| Crystal | Case | Functional | Remark | ΔE_relax (anion, neutral geometry → anion geometry) [eV] |
|---|---|---|---|---|
| gaseous Fe(CO)3(py) | name: tricarbonyl(pyridine)iron | ωB97M-V//ωB97X-D3(BJ) | spin-contaminated | -0.22 |